In6Mg2SrBa (C222), -4.5% (001) biaxial strain / TM / calculated band gap: 0.00 eV